Computed values

Task: estimate the DD-RSH-CAM result for AuLiF4 (#140).
Answer: calculated band gap 7.7 eV

Task: estimate the MS0 result for In2AgBa (#160).
Answer: formation energy -0.4 eV per atom

Q: What does r²SCAN give for Cd2MgSe3 (#36) (remark: without LO-TO splitting)?
A: The highest zone-center phonon is 280 cm⁻¹.

Task: estimate the HSE06 result for RuSi2 (P4/mmm).
Answer: lowest optical phonon at the zone centre (negative if imaginary) 198.5 cm⁻¹

Task: estimate the RPA@r2SCAN result for RuLa (#221).
Answer: formation energy 0.1 eV per atom

Q: What does TPSS give for Zr4C2TeSe (P-6m2)?
A: The volume is 17 Å³ per atom.

Task: estimate the PBEsol result for Al2PSb (R3m) (at 3 GPa).
Answer: calculated band gap 0.3 eV

Q: What does BEEF-vdW give for anatase HfO2 ([001] axis strained uniaxially by -2%)?
A: The energy relative to the unstrained cell is 2.646 meV/atom and the uniaxial stress, positive in tension is -2.838 GPa.

Q: What does LDA give for L12 Pt3Cr (#221)?
A: The lowest optical phonon at the zone centre (negative if imaginary) is 124.6 cm⁻¹.

Task: estimate the HSE06 result for TiVCN (#160) (under 7.5 GPa pressure).
Answer: volume 9 Å³ per atom

Task: estimate the HSE06+D3(BJ) result for Al4Se4BrClI2 (#1).
Answer: lowest optical phonon at the zone centre (negative if imaginary) 41.02 cm⁻¹

Q: What does vdW-DF-cx give for AlCd2 (#65)?
A: The density of states within about 0.2 eV of the Fermi level is 0.330 states/eV per atom.